Computed values

HfTaMn2 (P4/mmm) / r²SCAN / net spin moment 0.14 μB/atom
manganese chromium oxide Mn2CrO5 (P2/c) / r2SCAN+U / net spin moment 1.25 μB/atom
orthorhombic perovskite gadolinium orthogallate / r²SCAN / net spin moment 0.00 μB/atom
YCrTeO6 (P-31c) / r2SCAN+U / net spin moment 0.00 μB/atom
copper germanate (R-3) / r²SCAN / net spin moment 0.00 μB/atom
hafnium chromium phosphide HfCrP (Pnma) / r²SCAN / net spin moment 0.00 μB/atom
titanium tantalum oxide Ti5TaO12 (C2/m) / r²SCAN / net spin moment 0.06 μB/atom
titanium telluride Ti2Te (C2/m) / r²SCAN / net spin moment 0.00 μB/atom
LaFe2AsN (Cmcm) / r²SCAN / net spin moment 0.00 μB/atom
BaFe4O7 (P63/m) / r2SCAN+U / net spin moment 0.00 μB/atom
VTeS (P3m1) / r2SCAN+rVV10 / net spin moment 0.00 μB/atom
barium yttrium nickel oxide BaY2NiO5 (Immm) / r2SCAN+U / net spin moment 0.00 μB/atom
sodium technetium chloride NaTcCl5 (C2/c) / r2SCAN+rVV10 / net spin moment 0.00 μB/atom
calcium lanthanum iron oxide CaLaFe2O6 (Pmn21) / r2SCAN+U / net spin moment 0.90 μB/atom
lanthanum copper oxide La4CuO7 (C2/m) / r²SCAN / net spin moment 0.00 μB/atom
LiVCl4 (P-1) / r2SCAN+U+rVV10 / net spin moment 0.00 μB/atom
YMn2SiN (Cmcm) / r²SCAN / net spin moment 0.00 μB/atom
europium rhodium arsenide EuRh2As2 (I4/mmm) / r²SCAN / net spin moment 0.00 μB/atom
barium hexafluoroiridate(IV) (R-3) / r²SCAN / net spin moment 0.12 μB/atom
magnesium vanadium oxide Mg6VO8 (Fm-3m) / r2SCAN+U / net spin moment 0.07 μB/atom
C7H7CeN2O8 (P-1) / r2SCAN+rVV10 / net spin moment 0.04 μB/atom
MgNi4O5(O2)2 (P2/c) / r²SCAN / net spin moment 0.00 μB/atom
IrCl6F2 (P21/c) / r2SCAN+rVV10 / net spin moment 0.00 μB/atom
PaICl (C2/m) / r2SCAN+rVV10 / net spin moment 0.00 μB/atom